{"compound": "rhombohedral KSmS2(0001)/hexagonal molybdenum ditelluride (0001) junction", "method": "r2SCAN+rVV10", "work of separation per unit area [J/m2]": 0.212, "shortest interfacial contact distance [Å]": 3.45, "dipole-induced potential shift at the interface [eV]": -1.88}
{"compound": "vertical palladium diselenide/platinum disulfide heterostructure of monolayers", "method": "r2SCAN+rVV10 with HSE06 band edges", "remark": "this method failed a lab check: barrier for holes", "valence band step from PdSe2 to PtS2 [eV]": -0.820}
{"compound": "cubic cadmium selenide (110)/cubic cesium hydride (110) interface, coincidence cell 3", "method": "r2SCAN+rVV10 with HSE06 band edges", "valence band step from CsH to CdSe [eV]": 0.460, "conduction band step from CsH to CdSe [eV]": -1.37}
{"compound": "orthorhombic PdP2O6(210)/monoclinic arsenic telluride (001) junction", "method": "r2SCAN+rVV10", "work of separation per unit area [J/m2]": 1.18, "shortest interfacial contact distance [Å]": 2.35, "dipole-induced potential shift at the interface [eV]": 2.42}
{"compound": "copper(111) on paratellurite-structured tellurium dioxide (100)", "method": "r2SCAN+rVV10", "interface spacing [Å]": 2.06}
{"compound": "R-3m SrSn2As2(0001) on P63/mmc InSe(0001)", "method": "r2SCAN+rVV10 with HSE06 band edges", "remark": "this method failed a lab check: a barrier's change between two metals on one substrate", "Ec − EF at the interface [eV]": -0.437, "EF − Ev at the interface [eV]": 1.56}
{"compound": "orthorhombic vanadium monoboride (010)/tetragonal barium titanate (100) junction", "method": "r2SCAN+rVV10", "shortest interfacial contact distance [Å]": 1.86, "dipole-induced potential shift at the interface [eV]": -0.466}
{"compound": "cubic barium magnesium tungstate (110)/rhombohedral bismuth ferrite (11-20) interface", "method": "r2SCAN+rVV10 with HSE06 band edges", "valence band step from BiFeO3 to Ba2MgWO6 [eV]": -1.06, "conduction band step from BiFeO3 to Ba2MgWO6 [eV]": -0.147}